Mo1 Pt9 Sc2 [P4/mmm, #123]
functional: r²SCAN
formation enthalpy: -0.82 eV atom⁻¹